Computed values

interstitial H in the near-interface region of the Al2O3/Al0.25Ga0.75N(0001) system (depth 2.4 Å in amorphous Al2O3 from interface 1 (Ga-polar (0001) Al0.25Ga0.75N/a-Al2O3), q = +1: bonded to 1 O, q = -1: bonded to 3 Al) was studied in HSE06 hybrid DFT (remark: one site in one model; its depth differs with its charge; this method missed its lab check), where its effective correlation energy U for defect charge q = 0 equals -3.37 eV.